First-principles data

Immm Sr2PdO3(001) on C2/m Y2Si2O7(110) | r²SCAN+rVV10 with HSE06 band edges | valence offset (film less substrate) 2.32 eV | conduction offset (film less substrate) -2.27 eV
AlF3(10-14) [R-3c]/AgSbF6(110) [Ia-3] | r²SCAN+rVV10 | work of separation 0.67 J/m² | shortest distance across 1.90 Å | interface dipole 1.32 eV
TiAl deposited on 6H-SiC(000-1) | r²SCAN with HSE06 band edges (remark: this method failed its lab check) | electron barrier 0.47 eV | hole barrier 2.44 eV
I-42d ZnSnAs2(100) on F-43m CuBr(100), fit 2 | r²SCAN+rVV10 with HSE06 band edges (remark: not checked against measurements) | valence offset (film less substrate) 1.11 eV | conduction offset (film less substrate) -0.43 eV
Pm-3m FeCo(110) on R-3c IrF3(10-14) | r²SCAN+rVV10 with HSE06 band edges (remark: this method failed a lab check: a barrier's change between two metals on one substrate) | electron barrier 2.43 eV | hole barrier 0.80 eV
film of Pd(110) [Fm-3m] on BP(110) [F-43m] | r²SCAN+rVV10 with HSE06 band edges (remark: this method failed a lab check: a barrier's change between two metals on one substrate) | electron barrier 1.29 eV | hole barrier 0.66 eV
AlAs1−xSbx (x = 0.125)/AlxGa1−xAs (x = 0.8125), coherently strained to (001)-oriented AlAs | HSE06 + spin-orbit coupling | electron barrier from the first layer into the second 0.149 eV | hole barrier from the first layer into the second 0.185 eV | calculated first layer's gap 1.646 eV | calculated second layer's gap 1.980 eV
solid solution of antimony in ruthenium at a temperature of 500 K | r2SCAN meta-GGA | free energy of segregation to grain boundaries -0.742 eV | segregation energy at the deepest site -1.065 eV | volume added per dissolved atom 5.921 Å³
Fm-3m K2O(110) on P63/mmc InGaO3(10-12) | r²SCAN+rVV10 with HSE06 band edges | valence offset (film less substrate) 2.72 eV | conduction offset (film less substrate) 2.64 eV
Cmce Bi2TeO6(010) on Cmc21 K2Se3(010) | r²SCAN+rVV10 with HSE06 band edges | valence offset (film less substrate) -1.50 eV | conduction offset (film less substrate) -0.02 eV
substitutional In on the Si site at the C49-TiSi2(131)/Si(111) interface, 1.3 x 10^14 cm^-2 | HSE06 hybrid DFT (remark: a nearly equal site gives another shift; an idealized interface; the same calculation in r2SCAN failed its lab check) | energy relative to the main interface site (in place of Si, in the interior of Si) 1.43 eV | energy relative to the main interface site (in place of Si, in the third atomic layer of Si) 0.53 eV | energy relative to the main interface site (in place of Si, in the second atomic layer of Si) 0.00 eV | energy relative to the main interface site (in place of Si, in the first atomic layer of C49-TiSi2) 0.11 eV | energy relative to the main interface site (in place of Si, in the interior of C49-TiSi2) 1.15 eV
TiC deposited on Cd2SeTe(001) | r²SCAN with HSE06 band edges (remark: this method failed a lab check: a barrier's change between two contacts on one III–V crystal; this method failed a lab check: a barrier's change between two nitrides or other such compounds on Si or Ge) | electron barrier -0.04 eV | hole barrier 1.13 eV
MoSTe/MoxW1−xS2 (x = 0.75) heterobilayer | r²SCAN+rVV10 with HSE06 band edges (remark: this method failed a lab check: barrier for holes) | hole barrier from the lower sheet into the upper -1.346 eV
film of Zr3AlN(010) [Cmcm] on Nb2O5(001) [C2/c] | r²SCAN+rVV10 with HSE06 band edges (remark: this method failed a lab check: a barrier's change between two metals on one substrate) | electron barrier 0.53 eV | hole barrier 3.57 eV
I-42d SiO2(001), distorted by relaxation, on Fm-3m NbN(100) | r²SCAN+rVV10 (remark: carriers leaked into the film; this method missed its lab check) | electronic permittivity of the film along the normal 2.25
PbTiO3/BaxPb1−xTiO3 (x = 0.5), coherently strained to (001)-oriented PbTiO3 | a dielectric-dependent hybrid + spin-orbit coupling | hole barrier from the first layer into the second 0.102 eV | calculated first layer's gap 2.467 eV | calculated second layer's gap 2.518 eV
In in place of Ge or Si at the interface of Si0.5Ge0.5 on Ge(001), 1.55×10¹⁴ per cm² | r2SCAN meta-GGA (remark: the alloy is an ordered stand-in) | energy relative to the main interface site (in place of Ge, in the interior of Ge) -0.02 eV | energy relative to the main interface site (in place of Ge, in the sixth atomic layer of Ge) -0.01 eV | energy relative to the main interface site (in place of Ge, in the third atomic layer of Ge) 0.00 eV | energy relative to the main interface site (in place of Ge, in the second atomic layer of Ge) 0.01 eV | energy relative to the main interface site (in place of Ge, in the first atomic layer of Ge) 0.08 eV | energy relative to the main interface site (in place of Ge, in the first atomic layer of Si0.5Ge0.5) 0.11 eV
SiGe(110) [F-43m]/AlInP2(100) [P-4m2] [zincblende (110)], fit 3 | r²SCAN+rVV10 | work of separation 1.78 J/m² | shortest distance across 2.29 Å | interface dipole 0.23 eV
Ta3B4 deposited on Si(110) | r²SCAN with HSE06 band edges (remark: this method failed its lab check) | electron barrier 0.50 eV | hole barrier 0.62 eV
film of BaTiO3(010) [Amm2] on SnO2(100) [P42/mnm] | r²SCAN+rVV10 with HSE06 band edges | valence offset (film less substrate) 0.51 eV | conduction offset (film less substrate) 1.17 eV
Ia-3 Dy2O3(110) on Fm-3m CdF2(110) | r²SCAN+rVV10 with HSE06 band edges (remark: 4f levels left out) | valence offset (film less substrate) 2.20 eV | conduction offset (film less substrate) 2.47 eV
film of K2Se3(010) [Cmc21] on Cu3TaS4(100) [P-43m] | r²SCAN+rVV10 with HSE06 band edges | valence offset (film less substrate) 0.79 eV | conduction offset (film less substrate) -0.57 eV
TiSe2(0001) [P-3m1]/ZrSiS(001) [P4/nmm] | r²SCAN+rVV10 | work of separation 0.32 J/m² | shortest distance across 3.42 Å | contact potential 0.61 eV
NbB deposited on AlN(10-10) | r2SCAN meta-GGA | interface energy 2.57 J/m²